Computed values

AgCd2AlS4 (I-42m); PET-MAD-S 1.6+D3(BJ) (machine-learned potential); formation energy: -0.92 eV per atom
MoNi2Cu (P4/mmm); rMS-RPBEl (remark: doubtful: it includes the strain energy of another functional's geometry); formation energy: 0.01 eV per atom
BaPtAl2 (Cmcm); DFT-HSE06; formation energy: -0.87 eV per atom
ordered ZrPtS3Te0.5Se0.5 (P1); DFT (LDA) (remark: doubtful: it includes the strain energy of another functional's geometry); formation energy: -1.08 eV per atom
NaCuZrS3 (Cmcm); SevenNet-0 (machine-learned potential); formation energy: -1.19 eV per atom
C4H6N2Te2Ge (Pmmn); DFT (LDA) (remark: doubtful: it includes the strain energy of another functional's geometry); formation energy: 0.15 eV per atom
Hf2NbS3Te3 (P3m1); DFT (LDA) (remark: doubtful: it includes the strain energy of another functional's geometry); formation energy: -1.06 eV per atom
Y2CoNi4Sn3 (P-4m2); DFT-PBEsol; formation energy: -0.41 eV per atom
W2Nb2C3 (C2/m); RPA@r²SCAN; formation energy: -0.27 eV per atom
C16H22Se8 (P-1); HSE06+D3(BJ); formation energy: 0.09 eV per atom
La3Te4 (R-3m); r²SCAN+rVV10; formation energy: -1.74 eV per atom
BaPd2Cd (Pmmn); TM (remark: doubtful: it includes the strain energy of another functional's geometry); formation energy: -0.40 eV per atom
CoCu7 (Fm-3m); DFT-HSE06 (remark: not the ground state; doubtful); formation energy: 0.00 eV per atom
La9Mn2Sn3 (P-3m1); PET-OMat-S (machine-learned potential); formation energy: -0.33 eV per atom
SrWO3 (Pm-3m); DFT-r2SCAN; formation energy: -2.58 eV per atom
Ta5WMo6 (Immm); r²SCAN+rVV10; formation energy: -0.19 eV per atom
Ti2TaAl3 (Cmmm); DFT-HSE06 (remark: doubtful: it includes the strain energy of another functional's geometry); formation energy: -0.42 eV per atom
Ca4BiTe2Br (Cccm); DFT-PBEsol; formation energy: -1.50 eV per atom
LaEu2Al6Ge6 (P-31m); DFT-PBEsol; formation energy: -0.49 eV per atom
HfW4Si3C8 (P3m1); BLYP (remark: doubtful: it includes the strain energy of another functional's geometry); formation energy: 0.16 eV per atom
CrNi3 (Pmmn); TM (remark: doubtful: it includes the strain energy of another functional's geometry); formation energy: 0.03 eV per atom
WCr2PtC (P4/mmm); DFT-HSE06; formation energy: 0.03 eV per atom
Pb4SnSTe4 (I4mm); r²SCAN+rVV10; formation energy: -0.46 eV per atom
NaAlSe2 (I4/mcm); PBEsol+D3(BJ) (remark: doubtful: it includes the strain energy of another functional's geometry); formation energy: -1.00 eV per atom